Fe2Pd3Ni3 (space group Pmmm, No. 47), under biaxial strain of -2% in the (001) plane by DFT-LDA -> energy relative to the unstrained cell 9.024 meV/atom, mean in-plane stress, positive in tension -6.207 GPa
Zn8AlGa (space group C2/m), -1% biaxial strain in the (001) plane by GGA-PBEsol (remark: doubtful) -> energy relative to the unstrained cell 1.488 meV/atom
In3Al2B3P8 (space group P222, No. 16), under biaxial strain of +1% in the (010) plane by PET-OMAD-S+D3(BJ) (machine-learned potential) -> energy relative to the unstrained cell 1.606 meV/atom, mean in-plane stress, positive in tension 1.406 GPa
CaTcF6 (space group R-3, No. 148), under biaxial strain of -1% in the (0001) plane by GGA-PBEsol -> energy relative to the unstrained cell 0.589 meV/atom, mean in-plane stress, positive in tension -0.402 GPa
Ba2CuAg3O4 (space group C2/m), -1.2% biaxial strain in the (001) plane by r2SCAN meta-GGA -> energy relative to the unstrained cell 1.804 meV/atom, mean in-plane stress, positive in tension -1.174 GPa
ordered Hf0.5Zr0.5V3Ge2 (space group Amm2, No. 38), under biaxial strain of +2.4% in the (001) plane, other dimensions fixed by r2SCAN meta-GGA -> energy relative to the unstrained cell 19.42 meV/atom, mean in-plane stress, positive in tension 7.943 GPa
La4N2O3 (space group C2/m, No. 12), under biaxial strain of +0.8% in the (001) plane by SevenNet-l3i5 (machine-learned potential) -> energy relative to the unstrained cell 1.038 meV/atom, mean in-plane stress, positive in tension 1.072 GPa
ilmenite-type CuVO3 (space group R-3), +4.5% uniaxial strain along [0001] by GGA-PBEsol -> energy relative to the unstrained cell 8.708 meV/atom, uniaxial stress, positive in tension 6.802 GPa
tetragonal TlInTe2, under biaxial strain of -2% in the (100) plane by PET-OMat-S (machine-learned potential) -> energy relative to the unstrained cell 3.144 meV/atom, mean in-plane stress, positive in tension -0.793 GPa
cubic InP (space group F-43m, No. 216), shear strain of +2.25% between the [001] and [110] directions by PET-MAD-S 1.6 (machine-learned potential) -> energy relative to the unstrained cell 1.464 meV/atom, shear stress 0.870 GPa
ordered Sc2S0.5Se2.5 (space group C2/m, No. 12), uniaxial strain ε = +1.6% along [100] by PET-OMAD-S (machine-learned potential) -> energy relative to the unstrained cell 1.741 meV/atom, uniaxial stress, positive in tension 1.514 GPa
Ca2Au5Al2 (space group P4/mmm, No. 123), under biaxial strain of +1% in the (100) plane, other dimensions fixed by SG4 -> energy relative to the unstrained cell 2.250 meV/atom, mean in-plane stress, positive in tension 1.861 GPa
Sc5GeTe4 (space group I4/m, No. 87), shear strain of +1.5% between the [100] and [001] directions by PET-MAD-S 1.6 (machine-learned potential) -> energy relative to the unstrained cell 0.462 meV/atom, shear stress 0.389 GPa
Mo3S2Se4 (space group Cm, No. 8), under biaxial strain of +2.25% in the (001) plane by r2SCAN+D3(BJ) -> energy relative to the unstrained cell 6.868 meV/atom, mean in-plane stress, positive in tension 2.518 GPa
HTT La2NiO4, uniaxial strain ε = +4.5% along [001] by SevenNet-l3i5 (machine-learned potential) (remark: not the ground state) -> energy relative to the unstrained cell 14.75 meV/atom, uniaxial stress, positive in tension 7.473 GPa
PdSe2 (space group Pa-3), +3.6% shear strain between [110] and [001] by PBEsol+D3(BJ)-ATM -> energy relative to the unstrained cell 1.215 meV/atom, shear stress 0.785 GPa
Mg2HfPb (space group P4/mmm, No. 123), shear strain of +6.75% between the [100] and [001] directions by PET-OMAD-S (machine-learned potential) -> energy relative to the unstrained cell 12.53 meV/atom, shear stress 2.752 GPa
Pt7Ni (space group Fm-3m, No. 225), under uniaxial strain of -3% in the [111] direction, other dimensions fixed by HSE06 hybrid DFT (remark: doubtful: the cells may be in different spin or electronic states, so their differences needn't come from the stated change) -> energy relative to the unstrained cell -57.52 meV/atom, uniaxial stress, positive in tension -15.64 GPa
SrRu2O6 (space group P-31m, No. 162), under biaxial strain of +0.75% in the (11-20) plane by r2SCAN meta-GGA -> energy relative to the unstrained cell 0.449 meV/atom, mean in-plane stress, positive in tension 0.896 GPa
InGa2TeSe2 (space group P3m1, No. 156), under biaxial strain of -1% in the (0001) plane by rev-vdW-DF2 -> energy relative to the unstrained cell 1.597 meV/atom, mean in-plane stress, positive in tension -0.858 GPa
Ni3Cu7 (space group C2/m), +2% biaxial strain in the (010) plane by PET-OMat-S (machine-learned potential) -> energy relative to the unstrained cell 3.656 meV/atom, mean in-plane stress, positive in tension 2.416 GPa
ScNb3C2P2 (space group P3m1, No. 156), uniaxial strain ε = +1% along [1-100] by PET-OMAD-S (machine-learned potential) -> energy relative to the unstrained cell 1.023 meV/atom, uniaxial stress, positive in tension 2.444 GPa
AgGaP2Se6 (space group P-31c, No. 163), under biaxial strain of -0.5% in the (0001) plane by CHGNet 0.3.0+D3(BJ) (machine-learned potential) -> energy relative to the unstrained cell 0.112 meV/atom, mean in-plane stress, positive in tension -0.201 GPa
SC16 GaAs, under biaxial strain of +0.8% in the (001) plane by HSE06 hybrid DFT -> energy relative to the unstrained cell 1.192 meV/atom, mean in-plane stress, positive in tension 1.123 GPa